When BaAl4 (I4/mmm) (+3% biaxial strain in the (001) plane) is calculated with DFT-PBE, the lowest optical phonon at the zone centre (negative if imaginary) is 71.46 cm⁻¹.
When Pb4Se3Te (C2/m) (+1.5% biaxial strain in the (100) plane) is calculated with PET-MAD-S 1.6 (machine-learned potential), the volume is 31.3 Å³/atom.